{"compound": "α-cristobalite SiO2(101) with 4.9 single silanols per nm²", "system": "C atom (in C4H11NSi; bonded to 3 H and Si; one of 2 alike) of the adsorbed product of the step O-SiMe2(NMe2)* + H → O-SiMe2(NMeCH2)* + H2 (earlier: SiMe2(NMe2)2 binds at O-H and loses NMe2 as HNMe2), coverage 0.61 per nm²", "method": "PBEsol ΔSCF on r2SCAN+rVV10 geometries", "remark": "its lab check passed, but had no case like this; the product may have lower forms", "C 1s binding energy (referenced to the vacuum level of the adsorbate-free surface, calibrated to one measured line) [eV]": 289.98}